Calculated properties

compound	system	method	remark	common logarithm of the fraction of sites occupied by the intact molecule at equilibrium at 250 °C, disregarding reactions
amorphous SiO2 surface with an OH density of 4.1 nm⁻²	bis(cyclopentadienyl)dimethylhafnium adsorbed on a full inhibitor layer of acetic acid (bound by AcOH + OH* → C2H3O2* + H2O; 3.4 per nm²), 1.45 nm² cell, gas at 10 Pa	transition-state theory on optB88-vdW//r²SCAN+rVV10	not checked against measurements; one patch of a glass that a learned potential made; the slab has a lower form; with estimated vibrations	-5.0